Simulation summary

Task: estimate the r²SCAN+U result for LaLuCu2O6 in Pmn21.
Answer: net magnetization 0.00 μB per atom

Task: estimate the DFT (r2SCAN) result for CuSi2 in Pmma.
Answer: net magnetization 0.00 μB per atom

Task: estimate the r²SCAN+U+rVV10 result for MoF4 in I4/mmm.
Answer: net magnetization 0.00 μB per atom

Q: What does DFT (r2SCAN) give for Sc2Mg3Co3 in R-3m (remark: the magnetic order is undecided)?
A: The net magnetization is 0.42 μB per atom.

Task: estimate the r²SCAN+rVV10 result for GeSbBr8 in C2.
Answer: net magnetization 0.00 μB per atom

Task: estimate the r²SCAN+rVV10 result for MgBeB4C4 in Cm.
Answer: net magnetization 0.00 μB per atom

Task: estimate the DFT (r2SCAN) result for YGe3N3 in P-31m.
Answer: net magnetization 0.00 μB per atom

Task: estimate the DFT (r2SCAN) result for NaBe2Ni7ScAl12O36 in P-6 (remark: the magnetic order is undecided).
Answer: net magnetization 0.07 μB per atom

Q: What does DFT (r2SCAN) give for Sr2N2S in P42/mmc?
A: The net magnetization is 0.00 μB per atom.

Q: What does DFT (r2SCAN) give for TiNb4Te2S6 in P-1 (remark: the magnetic order is undecided)?
A: The net magnetization is 0.06 μB per atom.

Task: estimate the r²SCAN+rVV10 result for CTeO5 in C2/c.
Answer: net magnetization 0.00 μB per atom

Task: estimate the DFT (r2SCAN) result for Ca2GaSnN3 in P-1.
Answer: net magnetization 0.00 μB per atom

Q: What does r²SCAN+rVV10 give for MoAgSbS in R3m?
A: The net magnetization is 0.00 μB per atom.

Q: What does DFT (r2SCAN) give for MgInSi in I4/mmm?
A: The net magnetization is 0.00 μB per atom.

Task: estimate the DFT (r2SCAN) result for ZnMnO2 in P3m1.
Answer: net magnetization 0.00 μB per atom

Task: estimate the DFT (r2SCAN) result for Y2RuO5 in P42/m.
Answer: net magnetization 0.00 μB per atom

Task: estimate the DFT (r2SCAN) result for Sr3VO6 in Cmc21.
Answer: net magnetization 0.00 μB per atom

Task: estimate the DFT (r2SCAN) result for YIn4N5 in P21.
Answer: net magnetization 0.00 μB per atom

Q: What does DFT (r2SCAN) give for La2PdAs2 in P63/mmc?
A: The net magnetization is 0.00 μB per atom.

Q: What does r²SCAN+rVV10 give for Al2BiSb in P2?
A: The net magnetization is 0.00 μB per atom.

Q: What does hybrid DFT (HSE06) give for Cs2NiF6 in Fm-3m?
A: The net magnetization is 0.00 μB per atom.

Q: What does DFT (r2SCAN) give for Y2NiSi2 in C2/m?
A: The net magnetization is 0.13 μB per atom.

Q: What does r²SCAN+rVV10 give for KTlBr4 in P212121?
A: The net magnetization is 0.00 μB per atom.

Q: What does DFT (r2SCAN) give for Ca2Gd2O5 in P63/mmc?
A: The net magnetization is 0.00 μB per atom.

Task: estimate the r²SCAN+rVV10 result for SbO(PO4) in C2/c.
Answer: net magnetization 0.00 μB per atom

Task: estimate the DFT (r2SCAN) result for YAg2ScO4 in R-3m.
Answer: net magnetization 0.00 μB per atom

Q: What does r²SCAN+rVV10 give for Ni2HfZrS6 in R3m?
A: The net magnetization is 0.00 μB per atom.

Q: What does DFT (r2SCAN) give for BaTiO in P-1 (remark: the magnetic order is undecided)?
A: The net magnetization is 0.07 μB per atom.

Task: estimate the DFT (r2SCAN) result for CaSc5Ni3P3S3 in Cmc21.
Answer: net magnetization 0.00 μB per atom

Q: What does r²SCAN+rVV10 give for VAs in P63/mmc?
A: The net magnetization is 0.00 μB per atom.

Q: What does DFT (r2SCAN) give for LaThFe4Ge3Si in Amm2 (remark: the magnetic order is undecided)?
A: The net magnetization is 0.00 μB per atom.

Task: estimate the r²SCAN+rVV10 result for Co3In2P4 in P-4m2 (remark: the magnetic order is undecided).
Answer: net magnetization 0.15 μB per atom